| compound | system | theory | remark | step formation energy per length (extrapolated to an isolated step from terraces 3.8 to 13.3 Å wide) [meV/Å] |
|---|---|---|---|---|
| NiSi2 | open step along [11-2] on the (111) surface, fluorite structure, unreconstructed, one layer high | LDA on rescaled PBEsol geometries | the same calculation in r2SCAN+rVV10 missed its lab check | 184.9 |